{"compound": "Ag1 Al1 O2", "space_group": "P2/m", "method": "r2SCAN", "modulus of rigidity (G) [GPa]": 24, "Young's modulus [GPa]": 65}